Within MACE-MPA-0 (machine-learned potential), the Li-Ga compound LiGa3 (Pm-3m) (on the lattice of LuGa3) is found to have a Hill shear modulus of 10.13 GPa, a polycrystalline Young's modulus (Hill) of 27.02 GPa, a stiffness matrix element C11 of 41.12 GPa, a stiffness matrix element C12 of 20.19 GPa, a stiffness matrix element C44 of 9.91 GPa and a Hill-averaged Poisson ratio of 0.334.
AsB6N5 (Cm) (at 8 GPa) was studied in HSE06@PBE, where its calculated Eg^dir equals 2.176 eV.